## Ta2VFe(110) surface (Fm-3m, No. 225), film thickness 8.7 Å
MS0 results
WF: 4.58 eV

## ZnSnGe2O7 (C2, No. 5), neutral vacant O site (site 1 of 4), cell size N_atoms = 33
PBEsol results
theoretical largest energy gap near the Fermi level: 2.002 eV
theoretical HOMO-LUMO gap: 2.002 eV

## ordered Ba0.5Ca0.5Ni2Ge (P-6m2, No. 187), Mn incorporated on the Ni sublattice (6-fold site), substitution level 1/16
r²SCAN+rVV10 results
electronic DOS in a window of about ±0.4 eV centered on the Fermi energy: 0.589 states/eV per atom
spin polarisation in the vicinity of the Fermi level: -2.38 %
net spin magnetization integrated over the cell: 4.913 μB
maximum spin magnetic moment on a single atom: 3.785 μB

## Sc4IrPt2Zn (R-3m, No. 166), Mg incorporated on the Sc sublattice (8-fold site), substitution level 1/16
PBEsol results
electronic DOS in a window of about ±0.4 eV centered on the Fermi energy: 0.522 states/eV per atom

## Ag5ZnIn (P4/mmm, No. 123), Mg incorporated on the In sublattice, substitution level 1/4
PBEsol results
electronic DOS in a window of about ±0.4 eV centered on the Fermi energy: 0.316 states/eV per atom

## Pd4Au3Sn2(001) surface (C2/m, No. 12), film thickness 8.4 Å
HSE06 results
electronic DOS in a window of about ±0.2 eV centered on the Fermi energy: 0.363 states/eV per atom

## Mo2SSeTe2 (Cm), sheet, 2 layers
r2SCAN results
remark: doubtful
electron affinity: 4.06 eV

## TlFeBr4(001) surface (Pnna, No. 52), film thickness 10.1 Å
HISS results
remark: not the ground state; doubtful: it includes the strain energy of another functional's geometry
γ_surf: 0.03 J m⁻²

## Hf5Fe4Al (P4/mmm, No. 123), Zr incorporated on the Hf sublattice (site 1 of 3), substitution level 1/20
rMS-RPBEl results
electronic DOS in a window of about ±0.4 eV centered on the Fermi energy: 0.497 states/eV per atom
spin polarisation in the vicinity of the Fermi level: 36.62 %
net spin magnetization integrated over the cell: 4.24 μB
maximum spin magnetic moment on a single atom: 0.952 μB

## Ba2YB2O6Cl (P2_1/m, No. 11)
GW (G0W0@HSE06) results
theoretical largest energy gap near the Fermi level: 6.529 eV
theoretical HOMO-LUMO gap: 6.529 eV

## Pt4Cu2Al9 (P-1), neutral Al-on-Cu antisite, 30-atom cell, from the pure elements
PBEsol results
E_f: 1.27 eV

## ZrTiWSi2 (Cmmm, No. 65)
PET-OMAD-S (machine-learned potential) results
K_0: 171 GPa

## 1T-NbSe2 (P-3m1, No. 164)
HSE06+D3(BJ) results
electronic DOS in a window of about ±0.4 eV centered on the Fermi energy: 0.432 states/eV per atom

## Pd3CuSe6 (R3, No. 146), Ni incorporated on the Pd sublattice (site 1 of 3), substitution level 1/12
optB86b-vdW results
remark: doubtful: it includes the strain energy of another functional's geometry
substitutional energy: 0.00 eV

## CaP4 (P21/c), (010) surface, 10.3 Å film
BLYP results
ionization potential (IP): 4.26 eV

## CaLaPtSi (Pm, No. 6)
PET-OMAD-S (machine-learned potential) results
Voigt–Reuss–Hill shear modulus: 22.51 GPa
polycrystalline Young's modulus (Hill): 60.70 GPa
highest Gamma-point phonon wavenumber of the calculated cell: 316.3 cm⁻¹
mixing enthalpy with respect to P21/m Ca2PtSi and P21/m La2PtSi: -10.39 meV/atom
Poisson's ratio (Voigt–Reuss–Hill average): 0.348
polycrystalline P-wave velocity: 3.748 km s⁻¹

## SrPd4Si (Pmma, No. 51), neutral vacant Sr site, cell size N_atoms = 24
r2SCAN results
electronic DOS in a window of about ±0.4 eV centered on the Fermi energy: 0.381 states/eV per atom

## Ag3Ga2 (R-3), (0001) surface, 10.7 Å film
LDA results
electronic DOS in a window of about ±0.2 eV centered on the Fermi energy: 0.287 states/eV per atom

## ZrNiCu4 (F-43m, No. 216), neutral Ni-on-Cu antisite defect, 24-atom cell, chemical potentials of the pure elements
SevenNet-0 (machine-learned potential) results
E_f: -0.39 eV

## ScCrAs2 (R-3m), (11-20) surface, 5.6 Å film
LDA results
WF: 4.30 eV

## HfW2 (P6_3/mmc, No. 194), Ta incorporated on the W sublattice (6-fold site), substitution level 1/24
PBEsol results
electronic DOS in a window of about ±0.4 eV centered on the Fermi energy: 0.566 states/eV per atom

## Li2RuSnO6(100) surface (Pnn2, No. 34), film thickness 7.4 Å
r2SCAN results
γ_surf: 0.73 J m⁻²

## Mg5AgIn4(110) surface (P4/mmm, No. 123), film thickness 6.9 Å
LDA results
remark: doubtful: it includes the strain energy of another functional's geometry
γ_surf: 0.87 J m⁻²

## Nb2Sn3(001) surface (Cmce, No. 64), film thickness 10.6 Å
HSE06 results
WF: 4.22 eV

## Sr2CaMg3, film with its surfaces parallel to the (110) planes, thickness t ≈ 9 Å (ordered-cell indices), Y substitution at the outermost Ca sites
PBEsol results
electronic DOS in a window of about ±0.2 eV centered on the Fermi energy: 1.263 states/eV per atom

## Ir3Rh (P4/mmm, No. 123)
PBEsol results
electronic DOS in a window of about ±0.4 eV centered on the Fermi energy: 1.011 states/eV per atom

## BaZn3Ga (I4mm), (100) surface, 9.0 Å film
PBEsol results
remark: doubtful
electronic DOS in a window of about ±0.2 eV centered on the Fermi energy: 0.570 states/eV per atom

## ZrTa5Mo6 (C2/m), neutral Ta vacancy (site 3 of 3), 24-atom cell, from the pure elements
SevenNet-l3i5 (machine-learned potential) results
E_f: 3.29 eV

## P2S7 (P-1, No. 2), neutral vacant P site (site 1 of 2), cell size N_atoms = 36
HSE06+D3 results
theoretical largest energy gap near the Fermi level: 1.492 eV
theoretical HOMO-LUMO gap: 1.492 eV
net spin magnetization integrated over the cell: 1 μB
maximum spin magnetic moment on a single atom: 0.371 μB

## elpasolite-type K2LiFeF6, O incorporated on the F sublattice, substitution level 1/24
HSE06 results
unit-cell edge length a: 8.052 Å
average nearest-neighbor distance at the 2-coordinate dopant site: 2.085 Å
lattice volume change on a per-atom basis: -0.290 %

## RbK4F5 (C2/m), (100) surface, 11.0 Å film
HSE06 results
theoretical E_gap: 5.50 eV

## antiperovskite Ca3GeN
r²SCAN+rVV10 results
electronic DOS in a window of about ±0.4 eV centered on the Fermi energy: 0.636 states/eV per atom